DFT results

r2SCAN run on Be-substituted InAlP2 (P-4m2, 6.25% of In atoms replaced, dopant density 6.8×10²⁰ cm⁻³), ordered alloy, periodic array of neutral dopants, at the undoped r2SCAN lattice, no spin-orbit coupling (remark: not checked against measurements) finished: separation above the conduction band edge of the valley at 0.21 of the way from Γ to Z, undoped host = 0.133 eV, doping-induced change in the energy of the conduction valley at 0.21 of the way along Γ→Z relative to the CBM = -0.018 eV, EC,R − E_CBM (undoped host) = 0.264 eV, change on doping in the energy of the conduction valley at R relative to the band edge = -0.022 eV
r2SCAN run on Ge-substituted InAlP2 (P-4m2, 3.12% of In atoms replaced, dopant density 3.4×10²⁰ cm⁻³), ordered alloy, periodic array of neutral dopants, at the undoped r2SCAN lattice, no spin-orbit coupling (remark: not checked against measurements) finished: separation above the conduction band edge of the valley at 0.21 of the way from Γ to Z, undoped host = 0.134 eV, doping-induced change in the energy of the conduction valley at 0.21 of the way along Γ→Z relative to the CBM = 0.042 eV, EC,R − E_CBM (undoped host) = 0.267 eV, change on doping in the energy of the conduction valley at R relative to the band edge = 0.072 eV
r2SCAN run on Ge-substituted InAlP2 (P-4m2, 3.12% of Al atoms replaced, dopant density 3.4×10²⁰ cm⁻³), ordered alloy, periodic array of neutral dopants, at the undoped r2SCAN lattice, no spin-orbit coupling (remark: not checked against measurements) finished: separation above the conduction band edge of the valley at 0.21 of the way from Γ to Z, undoped host = 0.134 eV, doping-induced change in the energy of the conduction valley at 0.21 of the way along Γ→Z relative to the CBM = -0.016 eV, EC,R − E_CBM (undoped host) = 0.267 eV, change on doping in the energy of the conduction valley at R relative to the band edge = 0.005 eV
r2SCAN run on Cd-substituted InAlP2 (P-4m2, 6.25% of In atoms replaced, dopant density 6.8×10²⁰ cm⁻³), ordered alloy, periodic array of neutral dopants, at the undoped r2SCAN lattice, no spin-orbit coupling (remark: not checked against measurements) finished: separation above the conduction band edge of the valley at 0.21 of the way from Γ to Z, undoped host = 0.133 eV, doping-induced change in the energy of the conduction valley at 0.21 of the way along Γ→Z relative to the CBM = 0.002 eV, EC,R − E_CBM (undoped host) = 0.264 eV, change on doping in the energy of the conduction valley at R relative to the band edge = 0.006 eV